crystal	case	functional	remark	result
Si(001) 2×1 surface without co-adsorbates	reaction SH* → S* + H* (decomposition of an adsorbed fragment; the group's H moves to a surface Si atom that is two bonds from its site, and its S atom bonds to a surface Si atom that is two bonds from its site) at the two atoms of one dimer (Si-SH and Si-H), 2.36 nm² cell	HSE06-D3(BJ)//r2SCAN+rVV10	r2SCAN+rVV10 missed its lab check on barriers; a spin crossing wasn't calculated; its electronic state is in doubt	activation barrier from the start of the path 0.90 eV; reverse activation barrier E_a(rev) 1.12 eV
[Ti(C₃H₆NO₃)(OH)₃(H₂O)] in water	distorted octahedral, singlet, ligand bound by 1 amine N and 1 carboxyl O, protonated at alcohol O; ligand, in any protonation state: L-serinate	ωB97M-V/SMD//B3LYP-D4 with no outer waters	-	IAO charge on Ti 1.46 e; intrinsic atomic orbital charge on the L-serinate ligand -0.38 e; average IAO charge per hydroxide ligand -0.39 e; net charge on the water ligand from IAO population analysis 0.08 e; intrinsic atomic orbital (IAO) charge of the most positive hydrogen 0.424 e